barium tungstate (C2/c, monoclinic), point defect Cd_W, 1/4 substitution by DFT-r2SCAN => lattice parameter a 8.142 Å, lattice constant b 12.79 Å, cell length c 5.877 Å, average distance from the impurity site to the 4 nearest atoms 2.202 Å, relative variation of the volume per atom 1.466 %
HfZr2Sc3CoBi2 (Amm2, orthorhombic) by DFT-r2SCAN => lattice parameter a 3.752 Å, lattice constant b 13.68 Å, cell length c 7.714 Å, density 8.160 g/cm3, average nearest-neighbor distance 2.799 Å, average bond length from Hf to its 2 closest atoms 2.820 Å
Cu4Ge (I4/m, tetragonal) by DFT-r2SCAN => lattice parameter a 5.729 Å, cell length c 3.702 Å, density 8.931 g/cm3, average nearest-neighbor distance 2.531 Å, average bond length from Ge to its 12 closest atoms 2.585 Å
LiSrBO3 (P21/c), Ge substituting for B, 1 in 4 by DFT-HSE06 => lattice parameter a 6.714 Å, lattice constant b 6.860 Å, cell length c 7.825 Å, average distance from the impurity site to the 3 nearest atoms 1.750 Å, relative variation of the volume per atom 6.267 %
RuAl2 (Fddd, orthorhombic), point defect Co_Al, 1/16 substitution by DFT-r2SCAN => lattice parameter a 4.695 Å, lattice constant b 7.948 Å, cell length c 8.805 Å, average distance from the impurity site to the 10 nearest atoms 2.619 Å, relative variation of the volume per atom -0.396 %
L12 TiPt3, point defect Zr_Pt, 1/24 substitution by DFT-r2SCAN => lattice parameter a 3.938 Å, average distance from the impurity site to the 12 nearest atoms 2.822 Å, relative variation of the volume per atom 1.297 %
AgCuAl2Te4 (I-42m, tetragonal) by DFT-r2SCAN => lattice parameter a 6.097 Å, cell length c 12.46 Å
HfPdSb (P-62m, hexagonal) by DFT-r2SCAN => lattice parameter a 6.980 Å, cell length c 4.147 Å, density 11.58 g/cm3, average nearest-neighbor distance 2.725 Å, average bond length from Sb to its 9 closest atoms 2.828 Å